At the r²SCAN level, FeTa2TeS5 (space group Cm) (remark: doubtful: it includes the strain energy of another functional's geometry) shows a formation energy per atom of -0.8 eV per atom.

At the rVV10 level, monoclinic C₄H₁₀F₄GeS₂ (space group P2₁/c) (at 3 GPa) (remark: without LO-TO splitting) shows a highest Γ-point phonon frequency of 3125 cm-1.